Simulation summary

In$_5$Ni$_2$Ti (I4/mmm, #139) | DFT (r2SCAN) | states at the Fermi level per eV per atom of its element (Ti 3d) 0.99 | states at the Fermi level per eV per atom of its element (Ni 3d) 0.43 | states at the Fermi level per eV per atom of its element (In 5s) 0.028 | states at the Fermi level per eV per atom of its element (In 5p) 0.15